Simulation summary

[DFT-PBEsol] α-cristobalite SiO2(101) with 4.9 single silanols per nm², band of the antisymmetric C-H stretch of CH2 bonded to two C (one mode per cell) at the reacting site after the step O-H* + Ru(EtCp)(dmpd) → O-Ru(EtCp)* + Hdmpd (dmpd = 2,4-dimethylpentadienyl), 1.6 nm² cell (remark: not checked against measurements; the product may have lower forms): IIR per cell (E ⊥ surface) = 0.1 km/mol
[DFT-PBEsol] bare Si(001) slab with the (2×1) reconstruction, band of the bend of SiH bonded to C and two Si (mixed with the skeletal bend at C bonded to four Si; C-Si stretch of SiH bonded to C and two Cl; the higher in wavenumber of 2 such; one mode per cell) at the reacting site after the step SiH2Cl2(g) → SiHCl2* + H* (at the two atoms of one dimer (bare Si and bare C)), 2.4 nm² cell (remark: not checked against measurements; the product may have lower forms): IIR per cell (E ⊥ surface) = 3.9 km/mol